Computed values

K₂NaPdF₆ (space group I4/mmm, #139) by r2SCAN -> splitting between the top valence band and the next same-spin band 1.12 eV
La2Rh2Ag (space group P4/mbm) by r2SCAN -> volume 22.6 Å³/atom
Ca₅Pt₂Ga (space group I4/mcm, #140) by r2SCAN -> unscreened intraband plasma energy 2.11 eV, lowest of the three principal unscreened plasma energies 2.00 eV, lowest plasmon energy 10.16 eV, localized surface plasmon resonance quality factor −ε_1/ε_2 at 633 nm 0.39, α_s (opaque sample) 42 %, VLT (10 nm film) 34 %
Sr5In2Ge (space group I4/mcm) by r2SCAN -> Sr 4d contribution to N(E_F) in states per eV per Sr atom 0.52, In 5s contribution to N(E_F) in states per eV per In atom 0.022, In 5p contribution to N(E_F) in states per eV per In atom 1.05, Ge 4s contribution to N(E_F) in states per eV per Ge atom 0.009, Ge 4p contribution to N(E_F) in states per eV per Ge atom 0.51
TiNb₂B₄ (space group Immm, #71) by r2SCAN -> avg. Bader charge (Ti) 1.54 e, avg. Bader charge (Nb) 1.07 e, avg. Bader charge (B) -0.92 e
AgPd₄Te₈ (space group F4̄3m, #216) by r2SCAN+rVV10 -> imaginary dielectric function ε_2 (interband only) at 0.5 eV 22, imaginary dielectric function ε_2 (interband only) at 0.75 eV 31, imaginary dielectric function ε_2 (interband only) at 1 eV 24, imaginary dielectric function ε_2 (interband only) at 1.25 eV 30, imaginary dielectric function ε_2 (interband only) at 1.5 eV 26, imaginary dielectric function ε_2 (interband only) at 2 eV 15
Ru₂CrSb (space group Fm3̄m, #225) by r2SCAN -> shear elastic modulus 98.4 GPa, Young modulus 256 GPa, lateral contraction ratio ν 0.30, theoretical density 10.4 g/cm3, bulk modulus 216 GPa, universal elastic anisotropy index 0.88
RbIn2TiBr6 (space group P-1) by HSE06 -> computed min. direct gap 2.45 eV